AuGa (Pnma) by r2SCAN+SOC -> near-Fermi-level density of states (DOS, window half-width ≈ 0.2 eV) 0.218 states/eV per atom
zirconium rhodium nitride Zr3RhN (Cmcm), (110)-oriented surface, d_slab = 12.5 Å by DFT-PBEsol -> surface energy σ 2.2 J/m^2
BaZnSe2 (P42/m) by DFT-PBEsol -> m_e* 0.30 m_e
La8SiGe7 (Cm) by DFT-PBEsol -> near-Fermi-level density of states (DOS, window half-width ≈ 0.4 eV) 0.804 states/eV per atom, alloy formation enthalpy from the Cmcm parent compounds LaGe and LaSi 2.365 meV per atom
ReOF2 (C2/m), two-dimensional crystal, 1 ML by v2-sregTM (remark: doubtful) -> work function φ 7.1 eV
Ti5Ni7 intermetallic (P-3m1), (10-10)-oriented surface, d_slab = 12.4 Å by DFT-HSE06 (remark: doubtful: it includes the strain energy of another functional's geometry) -> surface energy σ 2.2 J/m^2
RuRh3 intermetallic (P4/mmm), (110)-oriented surface, d_slab = 7.5 Å by DFT-PBEsol -> calculated band gap E_g 0.0 eV
La2Ir3Hg intermetallic (R-3m) by DFT-PBEsol -> near-Fermi-level density of states (DOS, window half-width ≈ 0.4 eV) 0.724 states/eV per atom, maximum zone-centre vibrational frequency of the computational cell 213.2 cm⁻¹
tantalum niobium vanadium nitride TaNb3VN5 (P3m1), neutral Nb vacancy (site 3 of 3), 40-site supercell by DFT-r2SCAN -> mean radial shift ⟨Δr⟩ of the defect's first neighbours (negative if inward) 0.068 angstrom, displacement d_max of the most displaced host atom 0.162 angstrom
NiPtAg4Cu10 (Pm) by SevenNet-l3i5 (machine-learned potential) -> formation energy per atom 0.1 eV/atom
Bi2Ti2O7 (C2/m), (110) surface, 16.7 Å film by DFT-PBEsol -> valence band maximum below the vacuum level 6.2 eV
potassium copper vanadium selenide K2CuVSe4 (Fddd), (100)-oriented surface, d_slab = 4.2 Å by HISS -> valence band maximum below the vacuum level 5.3 eV
hafnium zirconium tantalum selenide Hf2Zr2TaSe10 (P-3m1), neutral Ta-on-Zr antisite defect, vs. pure elements, 45 atoms/cell by SG4 (remark: doubtful: it includes the strain energy of another functional's geometry) -> formation energy E_f 1.9 eV
Sc6Pd4CuAg intermetallic (I4/mmm) by PET-MAD-S 1.6 (machine-learned potential) -> volume 18 Å³/atom
SnSiGe2 (Pmm2), substitutional Pb impurity at the Sn site (site 3 of 3), dopant: Pb, 25% by DFT-r2SCAN -> unit-cell parameter a 4.132 angstrom, lattice parameter b 8.288 angstrom, c 11.76 angstrom, mean dopant–neighbour distance over the 4 closest atoms 2.672 angstrom, ΔV_atom/V_atom 1.267 %
cesium calcium chloride Cs2CaCl4 (I4/mmm) by DFT-r2SCAN -> formation energy per atom -2.5 eV/atom
Ca5Cu2In intermetallic (Fmmm), neutral Ca vacancy (9-fold site), vs. pure elements, 32 atoms/cell by DFT (LDA) (remark: doubtful: it includes the strain energy of another functional's geometry) -> formation energy E_f 1.9 eV
indium gallium phosphide In2GaP3 (Pmn21), neutral Ga-on-P antisite defect (next to 4 In), 24-site supercell by DFT-r2SCAN -> mean radial shift ⟨Δr⟩ of the defect's first neighbours (negative if inward) 0.050 angstrom, displacement d_max of the most displaced host atom 0.113 angstrom
cadmium mercury zinc selenide CdHgZnSe3 (Cm), (010)-oriented surface, d_slab = 10.5 Å by SCAN+rVV10 (remark: doubtful: it includes the strain energy of another functional's geometry) -> surface energy σ 0.4 J/m^2
CaPtGa intermetallic (P-6m2), (11-20)-oriented surface, d_slab = 4.3 Å by HISS -> calculated band gap E_g 0.0 eV
hafnium zirconium sulfide HfZr3S8 (R-3m) by HSE06+D3 -> calculated min. direct gap 1.744 eV
rubidium silver rhodium chloride Rb2AgRhCl6 (Fm-3m), (110)-oriented surface, d_slab = 14.0 Å by vdW-DF -> valence band maximum below the vacuum level 5.8 eV
Ni2Sn intermetallic (P63/mmc) by DFT (LDA) (remark: doubtful: it includes the strain energy of another functional's geometry) -> formation energy per atom -0.1 eV/atom
Zr2InAl (I4/mmm) by HSEsol -> near-Fermi-level density of states (DOS, window half-width ≈ 0.4 eV) 0.503 states/eV per atom